Simulation summary

## monoclinic zirconia, Nb replacing Zr paired with the O self-interstitial (Nb_Zr–O_i)
hybrid DFT (HSE06) results
remark: Nb_Zr–O_i(+1) is lower with its parts further apart
transition level above valence band (+2/+1): 1.01 eV
transition level below conduction band (+2/+1): 4.20 eV
transition level above valence band (+1/-1): 2.13 eV
transition level below conduction band (+1/-1): 3.08 eV

## orthorhombic RbAgSe4 in P212121, orthorhombic, Sb replacing Se (Sb_Se), site 4a: 0.14 0.36 0.82
hybrid DFT (HSE06) results
transition level above valence band (+1/0): 0.58 eV
transition level below conduction band (+1/0): 1.37 eV
transition level above valence band (0/-1): 1.17 eV
transition level below conduction band (0/-1): 0.77 eV

## defect chalcopyrite zinc gallium selenide, Si replacing Ga (Si_Ga), Wyckoff 2c, x = 0, y = 0.5, z = 0.25
DD-RSH-CAM results
remark: further charges may be stable
transition level above valence band (+1/-1): 2.85 eV
transition level below conduction band (+1/-1): 0.13 eV

## orthorhombic Ba5Si2N6 in P212121, orthorhombic, antisite N on the Si sublattice (N_Si), site 4a: 0.19 0.38 0.15
DD-RSH-CAM results
transition level above valence band (+1/-1): 1.62 eV
transition level below conduction band (+1/-1): 1.22 eV
transition level above valence band (-1/-3): 2.61 eV
transition level below conduction band (-1/-3): 0.22 eV

## tetragonal CsAg5Te3 in P42/mnm, tetragonal, Sr replacing Ag (Sr_Ag), 4g site at (0.18, 0.82, 0)
hybrid DFT (HSE06) results
transition level above valence band (+1/0): 0.51 eV
transition level below conduction band (+1/0): 0.01 eV

## orthorhombic Ca3B2N4 in Pnnm, orthorhombic, Be replacing B (Be_B), site multiplicity 8, Wyckoff letter h, frac. coords 0.24 0.0 0.26
hybrid DFT (HSE06) results
remark: further charges may be stable
transition level above valence band (0/-1): 0.67 eV
transition level below conduction band (0/-1): 2.90 eV

## antiperovskite Ca3SnO in Pm-3m, cubic, antisite O on the Sn sublattice (O_Sn)
DD-RSH-CAM results
remark: further charges may be stable
transition level above valence band (+1/0): 0.19 eV
transition level below conduction band (+1/0): 0.00 eV

## tetragonal barium ditelluride (BaTe2) in I4/mcm, tetragonal, Sb replacing Te (Sb_Te)
hybrid DFT (HSE06) results
transition level above valence band (0/-1): 0.24 eV
transition level below conduction band (0/-1): 0.88 eV

## tetragonal tricadmium silicate (Cd3SiO5) in P4/nmm, tetragonal, H interstitial (H_i)
hybrid DFT (HSE06) results
transition level above valence band (+1/0): 2.50 eV
transition level below conduction band (+1/0): 0.02 eV

## wurtz-stannite Ag2CdSiS4, missing Cd atom (v_Cd)
hybrid DFT (HSE06) results
remark: further charges may be stable
transition level above valence band (+2/0): 0.00 eV
transition level below conduction band (+2/0): 2.20 eV
transition level above valence band (0/-1): 0.55 eV
transition level below conduction band (0/-1): 1.65 eV
transition level above valence band (-1/-2): 0.61 eV
transition level below conduction band (-1/-2): 1.59 eV

## monoclinic Ca2P2S6 in P21/c, monoclinic, As replacing S (As_S), reduced coordinates (0.27, 0.69, 0.95), position 4e
r2SCAN with HSE06 band edges results
transition level above valence band (+3/+2): 0.43 eV
transition level below conduction band (+3/+2): 3.79 eV
transition level above valence band (+2/+1): 0.58 eV
transition level below conduction band (+2/+1): 3.64 eV
transition level above valence band (+1/0): 1.46 eV
transition level below conduction band (+1/0): 2.76 eV

## monoclinic La3AgO6 in P2/m, monoclinic, antisite La on the Ag sublattice (La_Ag)
r2SCAN with HSE06 band edges results
transition level above valence band (+3/+2): 0.57 eV
transition level below conduction band (+3/+2): 1.90 eV
transition level above valence band (+2/0): 0.83 eV
transition level below conduction band (+2/0): 1.64 eV

## Sr2Bi2O2Se3 in C2/m, N on Se's site, site 2a at 0 0 0
hybrid DFT (HSE06) results
transition level above valence band (+1/-1): 0.28 eV
transition level below conduction band (+1/-1): 1.41 eV

## monoclinic PbTi2O6 in C2/m, monoclinic, Cl replacing O (Cl_O), crystallographic site 4i, (x, y, z) = (0.35, 0, 0.89)
hybrid DFT (HSE06) results
transition level above valence band (+1/0): 2.22 eV
transition level below conduction band (+1/0): 0.00 eV

## hexagonal Sr4Ta2O9 in P63/m, hexagonal, missing O atom (v_O), crystallographic site 12i, (x, y, z) = (0.08, 0.35, 0.6)
DD-RSH-CAM results
transition level above valence band (+2/+1): 4.45 eV
transition level below conduction band (+2/+1): 3.17 eV
transition level above valence band (+1/0): 5.27 eV
transition level below conduction band (+1/0): 2.35 eV
transition level above valence band (0/-1): 6.71 eV
transition level below conduction band (0/-1): 0.91 eV

## monoclinic ordered AgAlSe1.5S0.5 in C2, monoclinic, missing S atom (v_S)
r2SCAN with HSE06 band edges results
transition level above valence band (+2/0): 0.73 eV
transition level below conduction band (+2/0): 1.77 eV
transition level above valence band (0/-1): 2.23 eV
transition level below conduction band (0/-1): 0.27 eV